DFT results

[r2SCAN with HSE06 band edges] Al7BN8 (Cm, No. 8), substitutional C on the Al site, an ordered alloy, on the 4b site with 4 N neighbours at a mean 1.90 Å, in the growth that favours it most, with chemical potentials relative to the elements of 0 eV for C and -2.23 eV for Al (remark: the host itself is unstable; the chemical potentials are unsure; an unsure finite-size correction; not checked against measurements): E_form at the VBM (q = -3) = 16.78 eV, E_form at the VBM (q = -4) = 22.10 eV, E_form at the VBM (q = -5) = 27.45 eV
[r²SCAN] AuAl2 (Fm-3m, No. 225), Na diffusion via vacancies, on Al's site, paired with a vacancy of Al (remark: not checked against measurements): binding energy of the solute–vacancy pair (positive values mean binding) = 0.30 eV
[HSE06 on r2SCAN geometries] (101) surface of α-cristobalite SiO2 bearing 4.9 single silanols per nm², with 0.6 HF per nm² added, recoil ejection of SiF from the surface, kick along the outward normal to the group SiF as a whole, which has 3 Si-O bonds to the surface and whose Si lies 3.13 Å below the highest atom, 1.63 nm² cell at 0 K (remark: not checked against measurements): ΔE for removal of neutral SiF to infinity (all atoms frozen) = 16.07 eV
[HSE06 on r2SCAN geometries] amorphous indium gallium zinc oxide with an atomic ratio of In:Ga:Zn = 5:1:6, O atom (of a hydroxyl; neighbours Zn at 1.96 Å (which has 4 O), Ga at 2.15 Å (5 O), In at 2.31 Å (5 O); H at 0.991 Å; 0.99 Å from the defect) at interstitial H (charge -1; as a hydroxyl; nearest metals Ga at 2.4 Å, In at 2.5 Å, Ga at 2.5 Å, Zn at 2.6 Å and Zn at 2.6 Å) (remark: such values missed their lab check; a learned potential made the glass; it may ionize in a larger cell; metals trap two of the electrons, and in HSE06 such forms are almost never as stable as charge +1; includes a lasting rearrangement of the glass): ¹⁷O quadrupole coupling constant (C_Q) = -5.12 MHz, asymmetry η_Q of the quadrupole coupling tensor = 0.62